First-principles data

r2SCAN+rVV10 predicts that trigonal Rh₃SBr₇ (#156) has a m*_DOS (electrons) of 5.7 m0, a conduction band effective density of states Nc at 300 K of 3.4e+20 per cm³, an E_CB2 − E_CB1 of 0.04 eV, a hole effective mass of 3.7 m0, a hole DOS effective mass of 6.7 m0 and a valence band effective density of states Nv at 300 K of 4.4e+20 per cm³.